Calculated properties

Hf<sub>2</sub>O<sub>21</sub>Ta<sub>2</sub>Zr<sub>6</sub> (Ima2) by HSE06 → calculated band gap 4.3 eV
GaKTe<sub>2</sub> (I4/mcm) by GW (G₀W₀@r²SCAN) → calculated band gap 1.8 eV